Computed values

Crystal & Space group & Theory & Net magnetic moment [μB per atom] \\
\hline
Ba2BiCoO5 & #1 & r2SCAN+U & 0.00 \\